1. ScFe₃Pt₃P₄ (#38), ferromagnetic (001) sheets with alternating magnetization: PBE volume 13 Å³ per atom